When Al2AuZr (001) (Cmcm) (13.4 Å film) is calculated with HSE06, the average DOS within approximately ±0.2 eV of the Fermi level is 0.561 states/eV per atom.

When the (110) surface of Ti5Zn4Al (P4/mmm) (7.9 Å film) is calculated with r2SCAN, the average DOS within approximately ±0.2 eV of the Fermi level is 0.583 states/eV per atom, the spin polarisation near the Fermi level is 2.30 % and the largest on-site spin moment is 1.286 μ_B.

We ran PBEsol on CuO (100) (I4/m) (10.3 Å film) and found that its average DOS within approximately ±0.2 eV of the Fermi level is 0.593 states/eV per atom.

When Ru (R-3m) is calculated with r2SCAN, the average DOS within approximately ±0.2 eV of the Fermi level is 0.838 states/eV per atom and the average Fermi velocity is 5.612 10⁵ m/s.

When the (100) surface of LaRhPdGa2 (P4/nmm) (4.3 Å film) is calculated with r2SCAN+SOC, the average DOS within approximately ±0.2 eV of the Fermi level is 0.411 states/eV per atom.

When the (100) surface of BaCaPt (P4/nmm) (4.7 Å film) is calculated with PBEsol (remark: doubtful), the average DOS within approximately ±0.2 eV of the Fermi level is 0.651 states/eV per atom.

We ran r2SCAN on AlCoRuTi (110) (F-43m) (10.4 Å film) and found that its average DOS within approximately ±0.2 eV of the Fermi level is 0.510 states/eV per atom.

When Al3IrRh2 (P4/mmm) is calculated with r2SCAN+SOC, the average DOS within approximately ±0.2 eV of the Fermi level is 0.245 states/eV per atom.

When Ge3Ti2Zn (010) (Amm2) (7.3 Å film) is calculated with HSE06 (remark: doubtful: the cells may differ in a second way, such as a distortion that only some of them made, so their differences needn't come from the stated change), the average DOS within approximately ±0.2 eV of the Fermi level is 0.449 states/eV per atom.

When AlB2 (11-20) (P6/mmm) (7.5 Å film) is calculated with r2SCAN, the average DOS within approximately ±0.2 eV of the Fermi level is 0.177 states/eV per atom.

We ran HSE06 on the (110) surface of TiB (Pnma) (8.1 Å film) and found that its average DOS within approximately ±0.2 eV of the Fermi level is 0.293 states/eV per atom.

We ran HSE06 on the (100) surface of YMnFeGe2 (I-4m2) (5.8 Å film) and found that its average DOS within approximately ±0.2 eV of the Fermi level is 0.346 states/eV per atom, its spin polarisation near the Fermi level is 43.56 % and its largest on-site spin moment is 4.013 μ_B.

When Dy2Pd2Cd (P4/mbm) is calculated with PBEsol+U, the average DOS within approximately ±0.2 eV of the Fermi level is 0.589 states/eV per atom, the spin polarisation near the Fermi level is 5.39 % and the largest on-site spin moment is 5.048 μ_B.

When Ba4LaO5 (100) (I4) (17.1 Å film) is calculated with PBEsol, the average DOS within approximately ±0.2 eV of the Fermi level is 0.255 states/eV per atom.

When a (001) film of Au2Ag8Zn (about 12 Å thick (on the ordered crystal's own axes), with Cu for the outermost Ag) is calculated with r2SCAN, the average DOS within approximately ±0.2 eV of the Fermi level is 0.259 states/eV per atom.

When AgAu2Zn (11-20) (R-3m) (7.2 Å film) is calculated with PBEsol (remark: doubtful), the average DOS within approximately ±0.2 eV of the Fermi level is 0.347 states/eV per atom.

We ran rev-vdW-DF2 on C3TaVW (11-20) (P3m1) (9.2 Å film) and found that its average DOS within approximately ±0.2 eV of the Fermi level is 0.432 states/eV per atom.

We ran PBEsol on InPd7Sb2 (I4/mmm) and found that its average DOS within approximately ±0.2 eV of the Fermi level is 0.312 states/eV per atom, its modulus of rigidity (Hill average) is 46.81 GPa, its VRH Young's modulus is 127.3 GPa, its C11 is 181.3 GPa, its C12 is 137.1 GPa and its C13 is 132.0 GPa.

We ran PBEsol on the (0001) surface of V4Cr2Mn3 (P-3m1) (14.9 Å film) and found that its average DOS within approximately ±0.2 eV of the Fermi level is 0.829 states/eV per atom.

We ran LDA on NbTa5W6 (001) (Immm) (20.4 Å film) and found that its average DOS within approximately ±0.2 eV of the Fermi level is 0.768 states/eV per atom.

We ran r2SCAN+SOC on CN2NbTa2 (11-20) (P3m1) (8.9 Å film) and found that its average DOS within approximately ±0.2 eV of the Fermi level is 0.438 states/eV per atom.

We ran PBEsol on AlCo2Cu2 (I4/mmm) and found that its average DOS within approximately ±0.2 eV of the Fermi level is 1.034 states/eV per atom, its spin polarisation near the Fermi level is -59.12 %, its modulus of rigidity (Hill average) is 73.45 GPa, its VRH Young's modulus is 194.7 GPa, its C11 is 234.1 GPa and its C12 is 156.0 GPa.

When Sc4Zn (I4/mmm) is calculated with HSE06, the average DOS within approximately ±0.2 eV of the Fermi level is 0.842 states/eV per atom.

When Cu3SiTi2 (10-10) (P6_3/mmc) (4.2 Å film) is calculated with PBEsol, the average DOS within approximately ±0.2 eV of the Fermi level is 1.062 states/eV per atom and the spin polarisation near the Fermi level is 17.05 %.